Simulation summary

Task: estimate the rMS-RPBEl result for Ba3SiO (Pm-3m).
Answer: E_form -1.14 eV/atom

Q: What does HSE give for Mn2Co4GeSb (P4/mmm, No. 123) (remark: doubtful: it includes the strain energy of another functional's geometry)?
A: The E_form is -0.24 eV/atom.

Q: What does GGA-PBEsol give for SmLiO2 (R-3m)?
A: The E_form is -2.62 eV/atom.

Task: estimate the SCAN+rVV10 result for SnGeO3 (P21/m, No. 11) (remark: doubtful: it includes the strain energy of another functional's geometry).
Answer: E_form -1.57 eV/atom

Task: estimate the PET-OMat-S (machine-learned potential) result for CdSnAsP (P1, No. 1).
Answer: E_form -0.10 eV/atom

Task: estimate the GGA-PBEsol result for Mg3Pd3P4 (P-43m, No. 215).
Answer: E_form -0.38 eV/atom

Task: estimate the r²SCAN result for Cu3Cd2AsO6 (C2/m).
Answer: E_form -1.02 eV/atom

Q: What does DFT-LDA give for Ca2PdPt5Al4 (Cmmm, No. 65)?
A: The E_form is -1.04 eV/atom.

Task: estimate the GGA-PBEsol result for KMgCuTe2 (P2/c, No. 13).
Answer: E_form -0.61 eV/atom

Q: What does GGA-PBEsol give for TiRhCoPb (R3m, No. 160)?
A: The E_form is -0.20 eV/atom.

Q: What does HSE give for RuIr4Ni5 (P3m1, No. 156) (remark: doubtful: it includes the strain energy of another functional's geometry)?
A: The E_form is 0.05 eV/atom.

Q: What does GGA-PBEsol give for MgZr7 (Immm, No. 71)?
A: The E_form is 0.02 eV/atom.